{"compound": "ZnSnP₂(110) contacted by NiAl(110)", "method": "r2SCAN+rVV10 with HSE06 band edges", "remark": "this method failed a lab check: a barrier's change between two metals on one substrate", "n-type SBH [eV]": 0.738, "p-type SBH [eV]": 0.979}
{"compound": "Ibam Ba2ZnSb2(110) on I-42d CuInSe2(101)", "method": "r2SCAN+rVV10", "W_sep [J/m^2]": 0.765, "shortest interfacial contact distance [Å]": 2.63, "interface dipole barrier [eV]": -2.82}
{"compound": "Zn(0001) on LiNbO₃(112̄0)", "method": "r2SCAN+rVV10", "film–substrate separation [Å]": 2.40}
{"compound": "SrV₂O₆(100) contacted by WSi₂(001)", "method": "r2SCAN+rVV10 with HSE06 band edges", "remark": "this method failed a lab check: a barrier's change between two metals on one substrate", "n-type SBH [eV]": 0.491, "p-type SBH [eV]": 3.71}
{"compound": "CdCN₂(011̄2) contacted by TaAs(103), coincidence cell 2", "method": "r2SCAN+rVV10 with HSE06 band edges", "remark": "this method failed a lab check: a barrier's change between two metals on one substrate", "n-type SBH [eV]": 2.22, "p-type SBH [eV]": 1.37}
{"compound": "BaSnS₃", "space_group": "P2₁/c", "method": "r2SCAN+rVV10", "formation energy per atom [eV atom⁻¹]": -1.33}
{"compound": "Ag(111) on LiF(001)", "method": "r2SCAN+rVV10 with HSE06 band edges", "n-type SBH [eV]": 6.23}
{"compound": "SmSF(001)/Si(111), coincidence cell 3", "method": "r2SCAN+rVV10", "shortest interfacial contact distance [Å]": 2.25}
{"compound": "monolayer GeSe on NbSe2", "method": "r2SCAN+rVV10 with HSE06 band edges", "remark": "this method failed a lab check: a barrier's change between two contacts, against spectra", "n-type SBH [eV]": 1.80, "p-type SBH [eV]": 0.0653}
{"compound": "TaN(101̄0) (P6̄m2)/SrSn₂As₂(0001)", "method": "r2SCAN+rVV10", "W_sep [J/m^2]": 0.499, "shortest interfacial contact distance [Å]": 2.51, "contact potential difference [eV]": 1.65}
{"compound": "TiO₂(110) (P4₂/mnm)/CuInSe₂(101)", "method": "r2SCAN+rVV10", "W_sep [J/m^2]": 0.679, "shortest interfacial contact distance [Å]": 2.19, "interface dipole barrier [eV]": -0.0243}
{"compound": "Sb on a Si(111) substrate", "method": "DFT (r2SCAN)", "interfacial energy [J/m^2]": 0.414}
{"compound": "AgTaO3/NaSbO3 on SrTiO3(001)", "method": "a dielectric-dependent hybrid+SOC", "remark": "this method failed a lab check: barrier for electrons", "conduction band offset of NaSbO₃ with respect to AgTaO₃ [eV]": -1.29}
{"compound": "As₂Se₃(010) contacted by Sn(110)", "method": "r2SCAN+rVV10 with HSE06 band edges", "remark": "this method failed a lab check: a barrier's change between two metals on one substrate", "n-type SBH [eV]": 0.911, "p-type SBH [eV]": 1.05}
{"compound": "LaMg₂(111)/Cu(100), coincidence cell 4", "method": "r2SCAN+rVV10", "W_sep [J/m^2]": 2.41, "shortest interfacial contact distance [Å]": 2.54, "contact potential difference [eV]": -1.47}
{"compound": "Cu₃NbS₄(110)/hexagonal GaN(101̄0), coincidence cell 2", "method": "r2SCAN+rVV10 with HSE06 band edges", "valence band offset of Cu₃NbS₄ with respect to GaN [eV]": 0.511, "conduction band offset of Cu₃NbS₄ with respect to GaN [eV]": -0.110}